Calculated properties

Task: estimate the r²SCAN result for VAu4 [I4/mmm] ((001) plane strained biaxially by +1.5%).
Answer: length of lattice vector a 2.896 Å, unit-cell parameter c 19.98 Å, D_calc 16.63 g cm⁻³, average nearest-neighbor distance ⟨d_NN⟩ 2.801 Å, shortest bond length from Au to its first coordination sphere 2.738 Å and longest Au–X distance (X = first-shell neighbor) 2.954 Å